DFT results

Mg2CdZn2O5 in Cm, neutral Cd interstitial, 30-atom cell, from the pure elements / PET-MAD-S 1.6 (machine-learned potential) (remark: doubtful: a label or description may not fit the structure that was computed) / defect formation energy 2.63 eV
Ge3SiO8 in Immm, neutral vacant oxygen site (VO) (site 3 of 3), 36-atom cell, μ_i = μ_i(pure element) / MACE-MPA-0 (machine-learned potential) / defect formation energy 4.58 eV
RbMg4ScAs4 in P2/m, neutral scandium-on-magnesium antisite defect (ScMg) (7-fold site), 30-atom cell, μ_i = μ_i(pure element) / DFT (PBE) (remark: doubtful: it includes the strain energy of another functional's geometry) / defect formation energy -0.44 eV
InAl6P7 in Cm, neutral vacant phosphorus site (VP) (site 5 of 7), 42-atom cell, μ_i = μ_i(pure element) / r2SCAN meta-GGA (remark: doubtful: it includes the strain energy of another functional's geometry) / defect formation energy 4.77 eV
HfSnS4 in Imma, neutral hydrogen interstitial (H_i), 24-atom cell, μ_i = μ_i(pure element) / RPBE (remark: doubtful: it includes the strain energy of another functional's geometry) / defect formation energy 0.35 eV
TaSe2 in P63/mmc, neutral O interstitial, 24-atom cell, Se-rich / MACE-MPA-0 (machine-learned potential) (remark: doubtful: it includes the strain energy of another functional's geometry) / defect formation energy -0.89 eV
TiMoS4 in P-6m2, neutral vacant sulfur site (VS) (next to 3 Mo), 24-atom cell, μ_i = μ_i(pure element) / DFT-LDA (remark: doubtful: it includes the strain energy of another functional's geometry) / defect formation energy 3.62 eV
WB in C2/c, neutral W vacancy, 32-atom cell, B-rich / SevenNet-0 (machine-learned potential) / defect formation energy 0.09 eV
WSeTe in P-6m2, neutral tellurium-on-selenium antisite defect (TeSe), in-plane strain: -0.5% biaxial, plane: (0001), cell size: 24 atoms, μ_i = μ_i(pure element) / DFT-LDA (remark: doubtful: it includes the strain energy of another functional's geometry) / defect formation energy 0.66 eV
Ga2Te2S in Cc, neutral vacant gallium site (VGa) (next to 2 S and 2 Te), 40-atom cell, μ_i = μ_i(pure element) / DFT-LDA (remark: doubtful: it includes the strain energy of another functional's geometry) / defect formation energy 2.37 eV
Ru3Pt in Pm-3m, neutral ruthenium-on-platinum antisite defect (RuPt), in the platinum-rich limit, using a cell of 32 atoms / TPSS (remark: doubtful: it includes the strain energy of another functional's geometry) / defect formation energy 0.09 eV
Li3Ti8O16 in P-4m2, neutral vacant oxygen site (VO) (site 4 of 4), 27-atom cell, μ_i = μ_i(pure element) / DFT (PBEsol) / defect formation energy 6.12 eV
PbTiO3 (lead titanium oxide) in P4mm, neutral vacant titanium site (VTi), 30-atom cell, μ_i = μ_i(pure element) / DFT-LDA (remark: doubtful) / defect formation energy 11.92 eV
Si3CGe2 in P3m1, neutral F interstitial, 24-atom cell, from the pure elements / DFT (PBEsol) / defect formation energy -2.96 eV
Ga3As2Sb in P3m1, neutral antimony-on-arsenic antisite defect (SbAs) (site 2 of 4), 36-atom cell, μ_i = μ_i(pure element) / DFT (PBE) / defect formation energy 0.41 eV
defect chalcopyrite zinc gallium telluride in I-4, neutral vacant gallium site (VGa) (site 2 of 2), 35-atom cell, μ_i = μ_i(pure element) / DFT (PBE) / defect formation energy 2.02 eV
WIrO6 in P4/mmm, neutral O vacancy (next to 2 Ir), 32-atom cell, from the pure elements / r2SCAN meta-GGA / defect formation energy 2.57 eV
SiP2 (silicon diphosphide) in Pbam, neutral vacant silicon site (VSi) (site 2 of 2), in the phosphorus-rich limit, using a cell of 48 atoms / PBE+D3(BJ) / defect formation energy 2.15 eV
NbC (niobium(IV) carbide) in I4/mmm, neutral nitrogen interstitial (N_i), 32-atom supercell at +1.6% equibiaxial strain parallel to (001), C-rich growth conditions / DFT (PBEsol) / defect formation energy 2.94 eV
WMoSe3Te in Imm2, neutral Mo vacancy, 24-atom cell, from the pure elements / MACE-MPA-0+D3(BJ) (machine-learned potential) / defect formation energy 3.70 eV
Ga2AlAs3 in Cm, neutral vacant arsenic site (VAs) (next to 1 Al and 3 Ga), 30-atom cell, μ_i = μ_i(pure element) / DFT (PBE) (remark: doubtful: it includes the strain energy of another functional's geometry) / defect formation energy 3.08 eV
Al4C3 (tetraaluminium tricarbide) in C2/m, neutral vacant aluminum site (VAl) (site 2 of 2), 28-atom supercell at +1.2% equibiaxial strain parallel to (11-20), Al-rich growth conditions / DFT-LDA (remark: doubtful: it includes the strain energy of another functional's geometry) / defect formation energy 4.83 eV
KCl (muriate of potash), neutral vacant potassium site (VK), in the chlorine-rich limit, using a cell of 32 atoms / SevenNet-0 (machine-learned potential) / defect formation energy -0.63 eV
GaAlPSb in R3m, neutral gallium-on-aluminum antisite defect (GaAl), 28-atom cell, μ_i = μ_i(pure element) / MACE-MPA-0 (machine-learned potential) / defect formation energy 0.28 eV